Simulation summary

crystal; space group; theory; hole effective mass (harmonic mean over directions) [m0]
Ga3Al2AsP4; Imm2; TASK; 0.314